Formula  Symmetry  Case  Functional  Remark  Result
Bi2NiO6  P4_2/mnm, tetragonal  Bi 4f level, reference: bismuth, in space group 166  r2SCAN  -  binding energy relative to the Fermi level 156.81 eV; core-level shift (CLS) -0.19 eV; initial-state core-level shift -0.74 eV; final-state screening contribution to the chemical shift 0.55 eV
orthorhombic WP2  -  P 2p3/2 level  HSE06  -  binding energy relative to the Fermi level 129.35 eV
Ba3ZrRu2O9  P6_3/mmc, hexagonal  Zr 3d level, reference: zirconium, in space group 194  r2SCAN  -  binding energy relative to the Fermi level 180.09 eV; core-level shift (CLS) 1.29 eV; initial-state core-level shift 0.03 eV; final-state screening contribution to the chemical shift 1.26 eV
Ti3W  Fm-3m, cubic  Ti 2p level, reference: titanium, in space group 194  r2SCAN  -  binding energy relative to the Fermi level 453.38 eV; core-level shift (CLS) -0.42 eV; initial-state core-level shift -0.63 eV; final-state screening contribution to the chemical shift 0.22 eV
HfCo2Si2  I4/mmm, tetragonal  Hf 4f level, reference: hafnium, in space group 194  r2SCAN  -  binding energy relative to the Fermi level 14.84 eV; core-level shift (CLS) 0.64 eV; initial-state core-level shift 0.58 eV; final-state screening contribution to the chemical shift 0.07 eV
WCo7  P-6m2, hexagonal  W 4f level, reference: tungsten, in space group 229  r2SCAN  -  binding energy relative to the Fermi level 31.28 eV; core-level shift (CLS) -0.12 eV; initial-state core-level shift 0.12 eV; final-state screening contribution to the chemical shift -0.24 eV
PbSe2  I4/mcm, tetragonal  Pb 4f7/2 level  HSE06  The crystal has few states at the Fermi level, so the lifted electron may raise that level in the supercell, and the energy with it. In r2SCAN such crystals' lines lay up to 0.8 eV above those with the electron taken out  binding energy relative to the Fermi level 136.75 eV
Cr23C6  Fm-3m, cubic  C 1s level, reference: graphite, in space group 194  r2SCAN  -  binding energy relative to the Fermi level 283.14 eV; core-level shift (CLS) -1.26 eV; initial-state core-level shift -0.03 eV; final-state screening contribution to the chemical shift -1.22 eV